Simulation summary

| crystal | symmetry | system | theory | result |
|---|---|---|---|---|
| cesium palladium arsenide (CsPd5As3) | Cmcm, #63 | - | r2SCAN meta-GGA | compression modulus 61 GPa |
| intermetallic LaMg8Al4 | I4/mmm, #139 | (101) surface plane | r2SCAN meta-GGA | specific surface energy 0.8 J/m2 |
| intermetallic Ta4Mo3Ir | Im-3m, #229 | - | GGA-PBEsol | net spin moment 0.0 μ_B/atom |
| intermetallic Ni5Be4Zn | P4/mmm, #123 | - | r2SCAN meta-GGA | crystal density 7.09 g/cm3; energy above the convex hull of competing phases -1 meV per atom; cohesive energy (E_coh) 4.42 eV atom⁻¹; density of states at the Fermi level 0.27 per eV per atom |